{"formula": "TeCl2", "sg": "Pnn2", "xc": "r²SCAN+D4", "field gradient Vzz at Cl [10²¹ V/m²]": 23.55, "asymmetry η of the gradient at Cl": 0.59, "quadrupole resonance frequency of ³⁵Cl [MHz]": 24.57, "quadrupole coupling of ³⁵Cl [MHz]": 46.52}
{"formula": "AlPBr₄Cl₄", "sg": "#216", "xc": "r²SCAN+D4", "field gradient Vzz at Cl [10²¹ V/m²]": 32.41, "asymmetry η of the gradient at Cl": 0.00, "quadrupole resonance frequency of ³⁵Cl [MHz]": 32.01, "quadrupole coupling of ³⁵Cl [MHz]": 64.02}
{"formula": "(NO₂)ClF₄", "sg": "#12", "xc": "r²SCAN+D4", "field gradient Vzz at Cl [10²¹ V/m²]": -75.98, "asymmetry η of the gradient at Cl": 0.00, "quadrupole resonance frequency of ³⁵Cl [MHz]": 75.05, "quadrupole coupling of ³⁵Cl [MHz]": 150.10}
{"formula": "GaPBr4Cl4", "sg": "I-4", "xc": "r²SCAN+D4", "field gradient Vzz at Cl [10²¹ V/m²]": 32.36, "asymmetry η of the gradient at Cl": 0.02, "quadrupole resonance frequency of ³⁵Cl [MHz]": 31.96, "quadrupole coupling of ³⁵Cl [MHz]": 63.92}
{"formula": "vacancy-ordered double perovskite Rb₂PdCl₆", "xc": "r²SCAN+rVV10", "field gradient Vzz at Cl [10²¹ V/m²]": 26.88, "asymmetry η of the gradient at Cl": 0.00, "quadrupole resonance frequency of ³⁵Cl [MHz]": 26.55, "quadrupole coupling of ³⁵Cl [MHz]": 53.09}
{"formula": "ThCl₂", "sg": "#164", "case": "element: Cl", "xc": "r²SCAN", "field gradient Vzz at Cl [10²¹ V/m²]": 1.43, "asymmetry η of the gradient at Cl": 0.00, "quadrupole coupling of ³⁵Cl [MHz]": 2.82, "quadrupole resonance frequency of ³⁵Cl [MHz]": 1.41}
{"formula": "PbHSCl", "sg": "#12", "xc": "r²SCAN+rVV10", "field gradient Vzz at Cl [10²¹ V/m²]": 5.48, "asymmetry η of the gradient at Cl": 0.03, "quadrupole resonance frequency of ³⁵Cl [MHz]": 5.41, "quadrupole coupling of ³⁵Cl [MHz]": 10.82}